Simulation summary

According to GGA-PBEsol, Sc<sub>3</sub>InY<sub>2</sub>N<sub>6</sub> [Pmmm, #47] has a mean atomic volume of 12.5 Å³/atom.